Simulation summary

Formula, Symmetry, Functional, Splitting between the top two valence bands at the VBM [eV], Minimum CB to CB+1 separation ΔE_min around the CBM [eV], Minimum splitting between the top two valence bands near the VBM [eV]
SrBiO2Cl, #63, r2SCAN+rVV10, 0.43, 0.55, 0.34
NaSn2O2F5, #12, r2SCAN+rVV10, 0.09, 2.89, 0.01